{"formula": "chalcopyrite BeSiN2", "sg": "I-42d", "case": "+2% biaxial strain in the (110) plane", "xc": "r2SCAN", "relative change in the (110) interplanar spacing [%]": -0.674}
{"formula": "SrCaPtCu", "sg": "F-43m, No. 216", "xc": "PET-MAD-S 1.6 (machine-learned potential)", "formation energy [eV per atom]": -0.42}